First-principles data

1. TaNbMo2 in P4/mmm, (110) surface, 4.5 Å film: HSEsol+SOC work function 4.63 eV
2. Nb8W2Mo in No. 12, (100) face, 11.5 Å film: r²SCAN work function 3.71 eV
3. TaCu2Al in No. 99, (110) face, 9.9 Å film: r2SCAN-L work function 4.32 eV
4. Ir3Sn4, thin film exposing the (10-11) face, about 7 Å thick, with Si for the outermost Sn: r²SCAN work function 5.00 eV
5. TiCu2 in No. 63, (010) face, 11.3 Å film: HSE work function 4.61 eV
6. CoIn2 in No. 70, (010) face, 9.4 Å film: HSEsol (remark: doubtful) work function 3.97 eV
7. Hf5MoN6 in No. 189, (10-10) face, 9.2 Å film: GGA-PBEsol work function 3.95 eV
8. MnCuGa in P-6m2, (11-20) surface, 8.1 Å film: HSE (remark: doubtful) work function 4.53 eV
9. Ce2Pd2Cd in No. 127, (100) face, 7.7 Å film: GGA-PBEsol work function 2.85 eV
10. TaCo4Al3 in No. 139, (100) face, 6.1 Å film: r²SCAN work function 4.65 eV
11. Pd2Cu2InSn in No. 107, (100) face, 5.6 Å film: BEEF-vdW work function 4.52 eV
12. Ag8In in No. 139, (100) face, 17.3 Å film: mBEEF work function 4.14 eV
13. Hf6Sb2As, thin film exposing the (10-10) face, about 13 Å thick (on the ordered crystal's own axes): GGA-PBEsol work function 4.04 eV
14. CaAgF4 in I41/a, (001) surface, 10.1 Å film: HSE work function 6.52 eV
15. Nb2Cu in I4/mcm, (101) surface, 7.6 Å film: v2-sregTM work function 4.25 eV
16. NbWGe4 in C2/m, (110) surface, 12.4 Å film: DFT-LDA work function 4.91 eV